When Mn2VO7P [Cm, no. 8] is calculated with r2SCAN+U, the maximum local moment m_max is 4.13 μ_B, the volume magnetization μ_0M is 0.88 T and the energy gain of the FM state over the most stable alternative spin configuration is 2 meV per magnetic atom.